{"compound": "Se1 Te2", "space_group": "Pnnm, #58", "method": "r2SCAN shifted to the HSE06 gap + spin-orbit coupling", "a-axis refractive index at 589 nm": 5.03, "index of refraction along b at a wavelength of 589 nm": 4.01, "index of refraction for c-polarized light (589 nm)": 3.60}
{"compound": "intermetallic Rh3Pd", "space_group": "P4/mmm, #123", "method": "r2SCAN", "CIELAB lightness L*": 92, "a* (CIELAB colour)": 0.00, "colour coordinate b*": 3, "C*ab": 3}
{"compound": "titanium chromium phosphide (TiCrP)", "space_group": "P-62m, #189", "method": "r2SCAN", "average net Bader charge per Ti atom [e]": 1.37, "average net Bader charge per Cr atom [e]": 0.32, "average net Bader charge per P atom [e]": -1.69}
{"compound": "Ag1 K1 O4 Se1", "space_group": "P31c, #159", "method": "r2SCAN + spin-orbit coupling", "valence-band spin-splitting energy [meV]": 0.00, "spin splitting of the conduction band [meV]": 0.00}